{"formula": "HfAg3", "sg": "P4/nmm", "xc": "DFT (r2SCAN)", "average volume per atom [A^3/atom]": 19}
{"formula": "Ga2SiTe", "sg": "I-42d, tetragonal", "xc": "hybrid DFT (HSE06)", "ΔHf [eV/atom]": -0.2}
{"formula": "Cu3SbTe4", "sg": "C2/m", "xc": "r²SCAN+rVV10", "ratio of the second-largest to the largest principal plasma energy": 0.80, "total solar absorptance of a smooth, flat surface [%]": 36, "visible light transmittance of a film 10 nm thick [%]": 20, "plasmonic FOM (−Re ε/Im ε) at 633 nm": 0.38, "reflectance R at λ = 633 nm [%]": 64, "polarization-dependent reflectance difference (633 nm) [points]": 13}
{"formula": "Cu2MgGeTe4", "sg": "I-4", "xc": "DFT (r2SCAN)", "ΔHf [eV/atom]": -0.3}
{"formula": "K2MoO4", "sg": "C2/m, monoclinic", "xc": "r²SCAN+rVV10", "net spin moment [μ_B/atom]": 0.0}
{"formula": "Y2Hf2O5Se2", "sg": "I4/mmm, tetragonal", "xc": "an independent-particle absorption spectrum (r²SCAN, shifted to HSE06's gap)", "computed absorption onset relative to the band gap [eV]": 0.03, "birefringence Δn at 589 nm": 0.015, "index of refraction at 589 nm": 2.38}
{"formula": "La2CdSi2", "sg": "P4/mbm", "xc": "r²SCAN+rVV10", "mass density [g/cm³]": 5.92, "decomposition energy ΔEd (compound minus competing phases) [meV/atom]": -1, "cohesive energy of the solid [eV/atom]": 4.60, "DOS at the Fermi level [per eV per atom]": 0.43}
{"formula": "CaSmGa4", "sg": "F-43m, cubic", "xc": "anisotropic Eliashberg theory in r²SCAN", "anisotropic Eliashberg Tc (r2SCAN) [K]": 1.6}
{"formula": "TaRu2Be", "sg": "Fm-3m, cubic", "xc": "Eliashberg theory (on r²SCAN's linear response, with PBEsol's spin-orbit correction)", "λep⟨(ħω)²⟩ [meV²]": 301, "ω_log (r2SCAN, with any SOC correction) [meV]": 19.0}
{"formula": "LiZnInF6", "sg": "P321, trigonal", "xc": "perturbation theory (r²SCAN)", "clamped-ion permittivity ε∞ used for AMSET transport calculations": 2.3}
{"formula": "Rb3Se2S", "sg": "P-62m, hexagonal", "xc": "r²SCAN+rVV10", "average volume per atom [A^3/atom]": 37}
{"formula": "Ru5Si3", "sg": "Pbam", "xc": "DFT (r2SCAN)", "net spin moment [μ_B/atom]": 0.0}